First-principles data

With HSE06@PBE, we obtain for a (100)-oriented matlockite-type lanthanum oxide chloride surface (8.3 Å thick) an IP of 6.97 eV.